Simulation summary

orthorhombic BaCuPb2 (Cmcm, no. 63) | vdW-DF-cx | density of states N(E) averaged over approximately E_F ± 0.2 eV: 0.475 states/eV per atom
tetragonal ordered LaPd2As1.5Sb0.5 (P-4m2, no. 115) | LDA | density of states N(E) averaged over approximately E_F ± 0.2 eV: 0.439 states/eV per atom
tetragonal Fr2CuCl5 (P4/mmm, no. 123) | GGA-PBEsol | density of states N(E) averaged over approximately E_F ± 0.2 eV: 0.510 states/eV per atom | electron spin polarization in an energy window around E_F: 42.99 %
orthorhombic scandium diboride (Cmcm, no. 63) | GGA-PBEsol | density of states N(E) averaged over approximately E_F ± 0.2 eV: 0.501 states/eV per atom